We ran HISS on a regular Si atom (as a self-trapping site) near the interface of HfO2/SiO2 on Si(001) (model 2) (2.3 Å into the amorphous SiO2 from interface 3, the second interface of SiO2 with HfO2, at a site bonded to 4 O, Fermi level at the VBM of Si) (remark: one site in one model; not checked against measurements) and found that its charge-state 0 formation energy measured from the as-built neutral site is 0.00 eV.